Simulation summary

According to r2SCAN meta-GGA, an O atom (neighbours Ga at 1.82 Å (which has 4 O), Ga at 1.88 Å (4 O), In at 2.22 Å (4 O); 4.44 Å from the defect) at interstitial H (charge 0; as a hydroxyl; nearest metals Ga at 2.4 Å, Zn at 2.6 Å, In at 2.7 Å, Ga at 3.2 Å and Zn at 3.2 Å) in amorphous InGaZnO4 of low density (4.75 g/cm³) (remark: a learned potential made the glass; it may ionize in a larger cell) has a net s spin on the atom (in its PAW sphere) of 0.008 electrons and a net p spin on the atom (in its PAW sphere) of 0.028 electrons.